Calculated properties

1. ordered Mg0.625Hg0.375 (P63/mcm), relaxed using the r2SCAN functional: r2SCAN + SOC + Boltzmann transport with a constant mean free path (remark: the same calculation in r2SCAN missed its lab check) n_H(295 K) from the magnitude of the mean Hall coefficient 0.943 ×10²² cm⁻³, Hall mobility per nanometre of carrier mean free path (T = 295 K) 3.45 cm²/(V s)
2. TiAs (P63/mmc), r2SCAN structure: r2SCAN + SOC + Boltzmann transport with a constant mean free path (remark: the same calculation in r2SCAN missed its lab check) n_H(295 K) from the magnitude of the mean Hall coefficient 2.86 ×10²² cm⁻³, Hall mobility per nanometre of carrier mean free path (T = 295 K) 0.910 cm²/(V s)
3. La2Zn17 (R-3m), r2SCAN structure: LAK + Boltzmann transport with a constant mean free path (remark: the same calculation in r2SCAN missed its lab check) n_H(295 K) from the magnitude of the mean Hall coefficient 2.57 ×10²² cm⁻³, Hall mobility per nanometre of carrier mean free path (T = 295 K) 1.12 cm²/(V s)
4. Lu6Ni2Sn (Immm), r2SCAN structure, axes a < b < c: r2SCAN + SOC + Boltzmann transport with a constant mean free path (remark: the same calculation in r2SCAN missed its lab check) n_H(295 K) from the magnitude of the mean Hall coefficient 3.20 ×10²² cm⁻³, Hall mobility per nanometre of carrier mean free path (T = 295 K) 0.417 cm²/(V s)
5. hafnium lead carbide MAX phase, relaxed using the r2SCAN functional: HSE06 + Boltzmann transport with a constant mean free path (remark: the same calculation in r2SCAN missed its lab check; so anisotropic that a polycrystal's value can lie far from the mean) n_H(295 K) from the magnitude of the mean Hall coefficient 3.75 ×10²² cm⁻³, Hall mobility per nanometre of carrier mean free path (T = 295 K) 1.25 cm²/(V s)
6. Mo2IrB2 (Pnnm), r2SCAN structure, axes c < a < b: r2SCAN + SOC + Boltzmann transport with a constant mean free path (remark: the same calculation in r2SCAN missed its lab check; the mean Hall coefficient's sign depends on the scattering that is assumed) n_H(295 K) from the magnitude of the mean Hall coefficient 3.59 ×10²² cm⁻³, Hall mobility per nanometre of carrier mean free path (T = 295 K) 1.01 cm²/(V s)
7. Sc2MgGa2 intermetallic (P4/mbm), relaxed using the r2SCAN functional: PBEsol + Boltzmann transport with a constant mean free path (remark: the same calculation in r2SCAN missed its lab check) n_H(295 K) from the magnitude of the mean Hall coefficient 9.25 ×10²² cm⁻³, Hall mobility per nanometre of carrier mean free path (T = 295 K) 0.412 cm²/(V s)
8. LaAl (Cmcm), r2SCAN structure, axes c < b < a: PBEsol + Boltzmann transport with a constant mean free path (remark: the same calculation in r2SCAN missed its lab check; so anisotropic that a polycrystal's value can lie far from the mean) n_H(295 K) from the magnitude of the mean Hall coefficient 2.44 ×10²² cm⁻³, Hall mobility per nanometre of carrier mean free path (T = 295 K) 0.771 cm²/(V s)
9. ZrNiSb (zirconium nickel antimonide) (Pnma), r2SCAN-optimized geometry with lattice parameters b < a < c: r2SCAN + SOC + Boltzmann transport with a constant mean free path (remark: the same calculation in r2SCAN missed its lab check) n_H(295 K) from the magnitude of the mean Hall coefficient 1.74 ×10²² cm⁻³, Hall mobility per nanometre of carrier mean free path (T = 295 K) 1.66 cm²/(V s)
10. LuNiP (lutetium nickel phosphide) (P63/mmc), relaxed using the r2SCAN functional: PBEsol + Boltzmann transport with a constant mean free path (remark: the same calculation in r2SCAN missed its lab check) n_H(295 K) from the magnitude of the mean Hall coefficient 4.96 ×10²² cm⁻³, Hall mobility per nanometre of carrier mean free path (T = 295 K) 0.778 cm²/(V s)
11. Lu2Ni12As7 (lutetium nickel arsenide) (P-6), relaxed using the r2SCAN functional: LAK + Boltzmann transport with a constant mean free path (remark: the same calculation in r2SCAN missed its lab check; so anisotropic that a polycrystal's value can lie far from the mean) n_H(295 K) from the magnitude of the mean Hall coefficient 0.668 ×10²² cm⁻³, Hall mobility per nanometre of carrier mean free path (T = 295 K) 3.42 cm²/(V s)
12. B33 PtHf (Cmcm), r²SCAN geometry, a < c < b setting: PBEsol + Boltzmann transport with a constant mean free path (remark: the same calculation in r2SCAN missed its lab check; the lattice has imaginary phonons at 295 K in one or more functionals) n_H(295 K) from the magnitude of the mean Hall coefficient 4.80 ×10²² cm⁻³, Hall mobility per nanometre of carrier mean free path (T = 295 K) 0.776 cm²/(V s)
13. YTe3 (Cmcm), r2SCAN structure, axes a < c < b: HSE06 + Boltzmann transport with a constant mean free path (remark: the same calculation in r2SCAN missed its lab check; without dispersion, so weakly bound layers or chains may lie too far apart; so anisotropic that a polycrystal's value can lie far from the mean; numerically unsure, as it hardly conducts in one direction) n_H(295 K) from the magnitude of the mean Hall coefficient 1.88 ×10²² cm⁻³
14. β-molybdenum monoboride (Cmcm), DFT-r2SCAN optimised structure, c_0 < a_0 < b_0: LAK + Boltzmann transport with a constant mean free path (remark: the same calculation in r2SCAN missed its lab check) n_H(295 K) from the magnitude of the mean Hall coefficient 7.89 ×10²² cm⁻³, Hall mobility per nanometre of carrier mean free path (T = 295 K) 1.08 cm²/(V s)
15. Ca5Ag3 (I4/mcm), r2SCAN structure: r2SCAN + SOC + Boltzmann transport with a constant mean free path (remark: the same calculation in r2SCAN missed its lab check) n_H(295 K) from the magnitude of the mean Hall coefficient 1.19 ×10²² cm⁻³, Hall mobility per nanometre of carrier mean free path (T = 295 K) 2.44 cm²/(V s)
16. SrHg (Pm-3m), r2SCAN structure: LAK + Boltzmann transport with a constant mean free path (remark: the same calculation in r2SCAN missed its lab check) n_H(295 K) from the magnitude of the mean Hall coefficient 13.7 ×10²² cm⁻³, Hall mobility per nanometre of carrier mean free path (T = 295 K) 0.335 cm²/(V s)
17. IrSn4 intermetallic (Ccce), DFT-r2SCAN optimised structure, c_0 < a_0 < b_0: PBEsol + Boltzmann transport with a constant mean free path (remark: the same calculation in r2SCAN missed its lab check) n_H(295 K) from the magnitude of the mean Hall coefficient 1.33 ×10²² cm⁻³, Hall mobility per nanometre of carrier mean free path (T = 295 K) 2.49 cm²/(V s)
18. hcp thallium, relaxed using the r2SCAN functional: PBEsol + Boltzmann transport with a constant mean free path (remark: the same calculation in r2SCAN missed its lab check) n_H(295 K) from the magnitude of the mean Hall coefficient 4.92 ×10²² cm⁻³, Hall mobility per nanometre of carrier mean free path (T = 295 K) 1.13 cm²/(V s)
19. ZrCuSi2 (zirconium copper silicide) (P4/nmm), relaxed using the r2SCAN functional: r2SCAN + SOC + Boltzmann transport with a constant mean free path (remark: the same calculation in r2SCAN missed its lab check) n_H(295 K) from the magnitude of the mean Hall coefficient 1.26 ×10²² cm⁻³, Hall mobility per nanometre of carrier mean free path (T = 295 K) 3.21 cm²/(V s)
20. SnTaS2 (tin tantalum sulfide) (P63/mmc), relaxed using the r2SCAN functional: r2SCAN + SOC + Boltzmann transport with a constant mean free path (remark: the same calculation in r2SCAN missed its lab check; may not be converged; so anisotropic that a polycrystal's value can lie far from the mean) n_H(295 K) from the magnitude of the mean Hall coefficient 1.16 ×10²² cm⁻³, Hall mobility per nanometre of carrier mean free path (T = 295 K) 2.68 cm²/(V s)
21. ε1-Cu3Ge (Pmmn), r2SCAN structure, axes a < c < b: LAK + Boltzmann transport with a constant mean free path (remark: the same calculation in r2SCAN missed its lab check) n_H(295 K) from the magnitude of the mean Hall coefficient 4.57 ×10²² cm⁻³, Hall mobility per nanometre of carrier mean free path (T = 295 K) 1.44 cm²/(V s)
22. LiRh2Ge (Fm-3m), r2SCAN structure: r2SCAN + SOC + Boltzmann transport with a constant mean free path (remark: the same calculation in r2SCAN missed its lab check) n_H(295 K) from the magnitude of the mean Hall coefficient 2.08 ×10²² cm⁻³, Hall mobility per nanometre of carrier mean free path (T = 295 K) 2.71 cm²/(V s)
23. AuBe5 intermetallic (F-43m), relaxed using the r2SCAN functional: r2SCAN + SOC + Boltzmann transport with a constant mean free path (remark: the same calculation in r2SCAN missed its lab check) n_H(295 K) from the magnitude of the mean Hall coefficient 4.78 ×10²² cm⁻³, Hall mobility per nanometre of carrier mean free path (T = 295 K) 0.970 cm²/(V s)
24. OsAl intermetallic (Pm-3m), relaxed using the r2SCAN functional: LAK + Boltzmann transport with a constant mean free path (remark: the same calculation in r2SCAN missed its lab check) n_H(295 K) from the magnitude of the mean Hall coefficient 4.66 ×10²² cm⁻³, Hall mobility per nanometre of carrier mean free path (T = 295 K) 2.37 cm²/(V s)